DFT results

Formula, System, Theory, Remark, Initial-state Ti 2p binding-energy shift from the perfect crystal (mean over 3 atoms 2.1 Å from the defect's centre) [eV]
rutile titanium(IV) oxide, "H–vacancy complex (H_i–V_O), q = +1", DFT (r2SCAN), "such values missed their lab check, which had only other elements; the H fills the vacancy", -0.17